Relaxed structures from a DFT study of these cases:
- cleavage on the (001) plane of NiAl3 (Pnma); cementite-type structure, axes c < a < b
- the (001) surface of NiAl3 (Pnma); cementite-type structure, axes c < a < b, cut between atomic planes 1.10 Å apart, with Al outermost on both sides

They can include metastable forms, forms that only their symmetry keeps from distorting, and reference structures, such as a clean host or a free molecule. Many lattices were held, and may come from another functional. Learned potentials proposed many of the starting structures, and made any amorphous part.

The crystal (NiAl3), relaxed in r2SCAN with the lattice free:
{"group": "Pnma", "cell": {"a": 6.576, "b": 7.302, "c": 4.758}, "sites": [["Al", "4c", 0.0094, 0.75, 0.4162], ["Al", "8d", 0.1707, 0.5566, 0.8656], ["Ni", "4c", 0.1298, 0.25, 0.0559]]}

A slab (48 Al and 16 Ni atoms), relaxed in r2SCAN with the first 16 atoms held:
64
Lattice="6.5764 0 0 0 7.3019 0 0 0 31.8" pbc="T T F"
Al 2.166 4.064 13.627
Al 2.166 6.889 13.627
Al 5.454 4.064 14.727
Al 5.454 6.889 14.727
Al 3.35 1.825 14.968
Ni 0.853 5.476 15.101
Ni 5.723 1.825 15.633
Al 3.227 5.476 15.765
Al 1.123 0.413 16.006
Al 1.123 3.238 16.006
Al 4.411 0.413 17.106
Al 4.411 3.238 17.106
Al 6.515 5.476 17.347
Ni 2.435 1.825 17.479
Ni 4.142 5.476 18.011
Al 0.062 1.825 18.144
Al 2.506 5.476 6.605
Al 4.417 0.49 7.659
Al 4.417 3.161 7.659
Al 0.032 5.476 7.829
Ni 2.485 1.825 8.117
Ni 4.246 5.476 8.335
Al 0.175 1.825 8.666
Al 2.179 4.045 8.881
Al 2.179 6.908 8.881
Al 5.432 4.081 9.995
Al 5.432 6.872 9.995
Al 3.372 1.825 10.261
Ni 0.845 5.476 10.352
Ni 5.721 1.825 10.891
Al 3.205 5.476 11.037
Al 1.109 0.422 11.234
Al 1.109 3.229 11.234
Al 4.418 0.411 12.363
Al 4.418 3.24 12.363
Al 6.513 5.476 12.598
Ni 2.438 1.825 12.71
Ni 4.136 5.476 13.274
Al 0.069 1.825 13.402
Al 2.162 4.072 18.353
Al 2.162 6.881 18.353
Al 5.457 4.062 19.495
Al 5.457 6.891 19.495
Al 3.383 1.825 19.687
Ni 0.846 5.476 19.828
Ni 5.735 1.825 20.422
Al 3.208 5.476 20.471
Al 1.168 0.395 20.723
Al 1.168 3.256 20.723
Al 4.343 0.444 21.876
Al 4.343 3.207 21.876
Al 6.486 5.476 22.063
Ni 2.376 1.825 22.22
Ni 4.162 5.476 22.663
Al 0.049 1.825 22.788
Al 2.23 4.125 23.201
Al 2.23 6.828 23.201
Al 5.166 4.098 24.36
Ni 0.612 5.476 24.39
Al 5.166 6.855 24.36
Al 3.289 1.825 24.501
Ni 5.589 1.825 24.841
Al 0.915 0.485 25.229
Al 0.915 3.166 25.229

A slab (48 Al and 16 Ni atoms), relaxed in r2SCAN with the first 16 atoms held:
64
Lattice="6.5764 0 0 0 7.3019 0 0 0 31" pbc="T T F"
Ni 4.142 5.476 13.386
Al 0.062 1.825 13.519
Al 2.166 4.064 13.76
Al 2.166 6.889 13.76
Al 5.454 4.064 14.86
Al 5.454 6.889 14.86
Al 3.35 1.825 15.101
Ni 0.853 5.476 15.233
Ni 5.723 1.825 15.765
Al 3.227 5.476 15.898
Al 1.123 0.413 16.138
Al 1.123 3.238 16.138
Al 4.411 0.413 17.239
Al 4.411 3.238 17.239
Al 6.515 5.476 17.479
Ni 2.435 1.825 17.612
Al 1.204 0.445 6.567
Ni 5.891 1.825 6.579
Al 1.204 3.206 6.567
Al 2.55 5.476 6.615
Al 4.38 0.327 7.513
Al 4.38 3.324 7.513
Al 6.551 5.476 8.002
Ni 2.491 1.825 8.177
Ni 4.175 5.476 8.558
Al 0.136 1.825 8.784
Al 2.214 4.062 9.015
Al 2.214 6.891 9.015
Al 5.392 4.064 10.1
Al 5.392 6.889 10.1
Al 3.377 1.825 10.37
Ni 0.817 5.476 10.493
Ni 5.725 1.825 10.988
Al 3.174 5.476 11.17
Al 1.104 0.417 11.365
Al 1.104 3.234 11.365
Al 4.41 0.422 12.492
Al 4.41 3.229 12.492
Al 6.506 5.476 12.728
Ni 2.431 1.825 12.85
Ni 4.145 5.476 18.149
Al 0.07 1.825 18.27
Al 2.166 4.073 18.506
Al 2.166 6.88 18.506
Al 5.472 4.068 19.633
Al 5.472 6.885 19.633
Al 3.402 1.825 19.829
Ni 0.851 5.476 20.01
Ni 5.759 1.825 20.505
Al 3.2 5.476 20.628
Al 1.184 0.413 20.899
Al 1.184 3.238 20.899
Al 4.363 0.411 21.984
Al 4.363 3.24 21.984
Al 6.44 5.476 22.214
Ni 2.402 1.825 22.44
Ni 4.086 5.476 22.822
Al 0.026 1.825 22.997
Al 2.197 3.978 23.485
Al 2.197 6.975 23.485
Al 4.027 1.825 24.383
Al 5.373 4.096 24.431
Ni 0.686 5.476 24.419
Al 5.373 6.857 24.431

A slab (48 Al and 16 Ni atoms), relaxed in r2SCAN with the first 16 atoms held:
64
Lattice="6.5764 0 0 0 7.3019 0 0 0 31.8" pbc="T T F"
Al 2.166 4.064 13.627
Al 2.166 6.889 13.627
Al 5.454 4.064 14.727
Al 5.454 6.889 14.727
Al 3.35 1.825 14.968
Ni 0.853 5.476 15.101
Ni 5.723 1.825 15.633
Al 3.227 5.476 15.765
Al 1.123 0.413 16.006
Al 1.123 3.238 16.006
Al 4.411 0.413 17.106
Al 4.411 3.238 17.106
Al 6.515 5.476 17.347
Ni 2.435 1.825 17.479
Ni 4.142 5.476 18.011
Al 0.062 1.825 18.144
Al 2.492 5.749 6.612
Al 4.412 0.414 7.572
Al 4.441 3.08 7.718
Al 0.037 5.641 7.835
Ni 2.493 1.767 8.103
Ni 4.243 5.42 8.326
Al 0.186 1.751 8.659
Al 2.135 4.037 8.766
Al 2.261 6.896 8.993
Al 5.462 4.068 9.973
Al 5.388 6.856 10.005
Al 3.368 1.84 10.26
Ni 0.846 5.462 10.34
Ni 5.721 1.815 10.879
Al 3.199 5.393 11.045
Al 1.096 0.416 11.244
Al 1.114 3.223 11.219
Al 4.407 0.405 12.358
Al 4.432 3.23 12.365
Al 6.515 5.47 12.593
Ni 2.437 1.826 12.708
Ni 4.138 5.474 13.273
Al 0.071 1.832 13.4
Al 2.161 4.073 18.356
Al 2.161 6.882 18.355
Al 5.458 4.065 19.498
Al 5.458 6.894 19.496
Al 3.382 1.83 19.689
Ni 0.847 5.48 19.833
Ni 5.735 1.83 20.428
Al 3.209 5.478 20.475
Al 1.169 0.399 20.726
Al 1.167 3.26 20.729
Al 4.342 0.447 21.877
Al 4.344 3.211 21.883
Al 6.488 5.486 22.07
Ni 2.374 1.831 22.228
Ni 4.163 5.481 22.669
Al 0.047 1.824 22.794
Al 2.231 4.132 23.206
Al 2.232 6.833 23.208
Al 5.168 4.105 24.368
Ni 0.616 5.484 24.4
Al 5.167 6.862 24.366
Al 3.293 1.833 24.507
Ni 5.593 1.832 24.851
Al 0.918 0.491 25.236
Al 0.918 3.173 25.235

A slab (48 Al and 16 Ni atoms), relaxed in r2SCAN with the first 16 atoms held:
64
Lattice="6.5764 0 0 0 7.3019 0 0 0 30.4" pbc="T T F"
Al 4.411 0.413 13.386
Al 4.411 3.238 13.386
Al 6.515 5.476 13.627
Ni 2.435 1.825 13.76
Ni 4.142 5.476 14.292
Al 0.062 1.825 14.424
Al 2.166 4.064 14.665
Al 2.166 6.889 14.665
Al 5.454 4.064 15.765
Al 5.454 6.889 15.765
Al 3.35 1.825 16.006
Ni 0.853 5.476 16.138
Ni 5.723 1.825 16.67
Al 3.227 5.476 16.803
Al 1.123 0.413 17.044
Al 1.123 3.238 17.044
Al 5.423 4.136 6.496
Al 5.424 6.823 6.496
Al 3.51 1.836 6.562
Ni 0.788 5.48 6.844
Al 1.222 0.463 7.314
Ni 5.734 1.829 7.289
Al 1.219 3.195 7.316
Al 3.091 5.476 7.351
Al 4.399 0.436 8.776
Al 4.402 3.219 8.78
Ni 2.434 1.829 9.014
Al 6.441 5.477 8.951
Al 0.112 1.827 9.648
Ni 4.106 5.479 9.598
Al 2.113 4.074 9.833
Al 2.112 6.883 9.832
Al 5.444 4.079 11.072
Al 5.444 6.878 11.07
Al 3.337 1.826 11.264
Ni 0.846 5.478 11.354
Ni 5.723 1.827 11.91
Al 3.192 5.478 12.056
Al 1.12 0.414 12.284
Al 1.121 3.238 12.284
Al 4.408 0.414 18.146
Al 4.409 3.237 18.146
Al 6.481 5.476 18.373
Ni 2.434 1.826 18.521
Ni 4.135 5.477 19.077
Al 0.049 1.826 19.165
Al 2.156 4.078 19.359
Al 2.155 6.876 19.359
Al 5.404 4.073 20.595
Al 5.404 6.882 20.594
Al 3.402 1.826 20.782
Ni 0.821 5.477 20.837
Ni 5.722 1.827 21.414
Al 3.159 5.479 21.481
Al 1.114 0.436 21.65
Al 1.113 3.216 21.65
Al 4.507 0.46 23.112
Ni 2.447 1.828 23.137
Al 4.508 3.194 23.113
Al 6.376 5.479 23.08
Ni 4.074 5.478 23.596
Al 0.222 1.823 23.864
Al 2.132 4.135 23.931
Al 2.133 6.823 23.933

The crystal (NiAl3), relaxed in PBEsol with the lattice free:
{"group": "Pnma", "cell": {"a": 6.574, "b": 7.325, "c": 4.777}, "sites": [["Al", "4c", 0.0092, 0.75, 0.0851], ["Al", "8d", 0.1712, 0.5558, 0.6351], ["Ni", "4c", 0.1294, 0.25, 0.4428]]}

The crystal (NiAl3), relaxed in RPBE with the lattice free:
{"group": "Pnma", "cell": {"a": 6.663, "b": 7.445, "c": 4.846}, "sites": [["Al", "4c", 0.007, 0.75, 0.4162], ["Al", "8d", 0.1713, 0.555, 0.8643], ["Ni", "4c", 0.1298, 0.25, 0.0576]]}
